{"compound": "orthorhombic ordered InP₀.₂As₀.₄Sb₀.₄", "space_group": "Imm2", "system": "shear strain of +1.2% between the [100] and [001] directions", "method": "SCAN0", "calculated lowest direct bandgap [eV]": 0.895}